Calculated properties

am-InGaZnO4, H atom (neighbours Zn at 1.97 Å (which has 4 O); nearest O at 2.06 and 2.45 Å) with the most spin in its sphere at interstitial H (charge 0; as H on metal; nearest metals Zn at 2.0 Å, Ga at 2.5 Å, Zn at 2.6 Å, Ga at 2.8 Å and Ga at 3.2 Å) by HSE06 on r2SCAN geometries (remark: a learned potential made the glass; the structure isn't a minimum in HSE06; this form is never the stable one in HSE06) → atomic s spin population ρs in the PAW sphere 0.301 electrons
gallium zinc oxide (amorphous, 1 Ga per 5 Zn), Zn atom (neighbours O at 1.90, 1.92 and 1.98 Å; H at 1.72 Å; nearest metal Ga at 2.85 Å; 1.72 Å from the defect) at interstitial H (charge 0; as H on metal; nearest metals Zn at 1.6 Å, Zn at 1.7 Å, Zn at 2.6 Å, Zn at 2.7 Å and Ga at 3.3 Å) by LAK on r2SCAN geometries (remark: a learned potential made the glass; the structure isn't a minimum in HSE06; this form is never the stable one in HSE06) → atomic s spin population ρs in the PAW sphere -0.007 electrons, p-projected spin density integrated over the atomic PAW sphere 0.003 electrons, d-orbital spin population in the atom's PAW sphere 0.045 electrons
amorphous In-Ga-Zn oxide (In:Ga:Zn = 1:3:6), Zn atom (neighbours O at 1.94, 1.95, 1.98 and 2.18 Å; nearest metal Ga at 2.78 Å; 2.96 Å from the defect) at interstitial H (charge 0; as H on metal; nearest metals Zn at 1.8 Å, Ga at 2.8 Å, Zn at 2.9 Å, Zn at 3.0 Å and Zn at 3.2 Å) by HSE06 on r2SCAN geometries (remark: a learned potential made the glass; the structure isn't a minimum in HSE06; this form is never the stable one in HSE06) → atomic s spin population ρs in the PAW sphere -0.001 electrons, p-projected spin density integrated over the atomic PAW sphere -0.001 electrons, d-orbital spin population in the atom's PAW sphere 0.000 electrons
amorphous In-Ga-Zn oxide (In:Ga:Zn = 1:2:1), O atom (neighbours Zn at 1.93 Å (which has 4 O), Ga at 1.99 Å (5 O), In at 2.15 Å (5 O), In at 2.21 Å (4 O); 3.57 Å from the defect) at an O vacancy holding one H (charge 0; as H on metal; the missing O was bonded to 1 In and 2 Ga; nearest metals Ga at 1.9 Å, In at 2.6 Å, Ga at 2.7 Å, In at 3.0 Å and In at 3.6 Å) by DFT (r2SCAN) (remark: a learned potential made the glass; this form is never the stable one in HSE06) → atomic s spin population ρs in the PAW sphere 0.006 electrons, p-projected spin density integrated over the atomic PAW sphere 0.052 electrons
gallium zinc oxide (amorphous, 1 Ga per 1 Zn), Ga atom (neighbours O at 1.83, 1.83, 1.85 and 1.85 Å; nearest metal Ga at 3.04 Å; 4.7 Å from the defect) at an O vacancy holding one H (charge 0; as H on metal; the missing O was bonded to 2 Ga and 1 Zn; nearest metals Ga at 1.6 Å, Ga at 2.0 Å, Zn at 2.2 Å, Ga at 3.3 Å and Ga at 3.5 Å) by DFT (r2SCAN) (remark: a learned potential made the glass; it may ionize in a larger cell; this form is never the stable one in HSE06) → atomic s spin population ρs in the PAW sphere 0.005 electrons, p-projected spin density integrated over the atomic PAW sphere 0.002 electrons, d-orbital spin population in the atom's PAW sphere 0.001 electrons
indium gallium oxide (amorphous, 2 In per 1 Ga), Ga atom (neighbours O at 1.84, 1.88 and 1.89 Å; nearest metal Ga at 3.13 Å; 1.81 Å from the defect) with the most spin in its sphere at an O vacancy (charge +1; the missing O was bonded to 2 In and 2 Ga; nearest metals Ga at 1.8 Å, In at 2.5 Å, Ga at 2.6 Å, In at 2.8 Å and Ga at 3.4 Å) by LAK on r2SCAN geometries (remark: a learned potential made the glass; it may ionize in a larger cell; this form is never the stable one in HSE06) → atomic s spin population ρs in the PAW sphere 0.135 electrons, p-projected spin density integrated over the atomic PAW sphere 0.109 electrons, d-orbital spin population in the atom's PAW sphere 0.003 electrons
amorphous Ga-Zn oxide (Ga:Zn = 5:1), O atom (neighbours Ga at 1.80 Å (which has 3 O), Ga at 1.91 Å (5 O), Zn at 1.95 Å (5 O); 2.93 Å from the defect) at an O vacancy holding one H (charge 0; as H on metal; the missing O was bonded to 3 Ga; nearest metals Ga at 1.9 Å, Ga at 1.9 Å, Ga at 2.0 Å, Ga at 3.6 Å and Zn at 3.7 Å) by DFT (r2SCAN) (remark: a learned potential made the glass; this form is never the stable one in HSE06) → atomic s spin population ρs in the PAW sphere 0.005 electrons, p-projected spin density integrated over the atomic PAW sphere 0.051 electrons
gallium zinc oxide (amorphous, 2 Ga per 1 Zn), O atom (neighbours Ga at 1.80 Å (which has 4 O), Ga at 1.89 Å (3 O), Zn at 1.95 Å (4 O); 2.62 Å from the defect) at an O vacancy (charge +1; the missing O was bonded to 3 Ga; nearest metals Ga at 1.7 Å, Ga at 2.4 Å, Zn at 3.3 Å, Zn at 3.4 Å and Ga at 3.5 Å) by HSE06 on r2SCAN geometries (remark: a learned potential made the glass; this form is never the stable one in HSE06) → atomic s spin population ρs in the PAW sphere 0.007 electrons, p-projected spin density integrated over the atomic PAW sphere 0.065 electrons
amorphous mixed oxide of indium, gallium and zinc in the atomic proportions 1:1:4, O atom (neighbours Zn at 1.97 Å (which has 5 O), Zn at 1.97 Å (4 O), Zn at 2.00 Å (4 O); H at 2.26 Å; 2.26 Å from the defect) with the most spin in its sphere at interstitial H (charge 0; as H on metal; nearest metals Zn at 1.8 Å, Zn at 1.9 Å, Zn at 2.9 Å, Zn at 2.9 Å and Ga at 3.2 Å) by HSE06 on r2SCAN geometries (remark: a learned potential made the glass; this form is never the stable one in HSE06) → atomic s spin population ρs in the PAW sphere 0.009 electrons, p-projected spin density integrated over the atomic PAW sphere 0.262 electrons
amorphous mixed oxide of indium, gallium and zinc in the atomic proportions 1:1:2, Zn atom (neighbours O at 1.81, 1.89 and 1.91 Å; nearest metal In at 2.99 Å; 3.75 Å from the defect) at an O vacancy holding one H (charge 0; as H on metal; the missing O was bonded to 3 In and 1 Zn; nearest metals Zn at 1.9 Å, In at 2.2 Å, In at 2.8 Å, In at 3.4 Å and Zn at 3.8 Å) by DFT (r2SCAN) (remark: a learned potential made the glass; this form is never the stable one in HSE06) → atomic s spin population ρs in the PAW sphere -0.004 electrons, p-projected spin density integrated over the atomic PAW sphere 0.001 electrons, d-orbital spin population in the atom's PAW sphere 0.015 electrons